{"formula": "a-InGaZnO₄ cooled at a rate of 270 × 10¹² K/s", "case": "Zn atom (bonded to 4 O; 3.84 Å from the defect) at an O vacancy (charge +2; the missing O was bonded to 2 In and 1 Zn; nearest metals Zn at 2.0 Å, In at 2.5 Å, In at 2.6 Å, Zn at 2.8 Å and Zn at 3.0 Å)", "xc": "LAK on r²SCAN geometries", "remark": "such values missed their lab check; a learned potential made the glass; includes a lasting rearrangement of the glass", "⁶⁷Zn C_Q [MHz]": -27.7}